monoclinic YAgTe₂ (space group P2/m) by MACE-MPA-0 (machine-learned potential) => average volume per atom 32.1 Å3/atom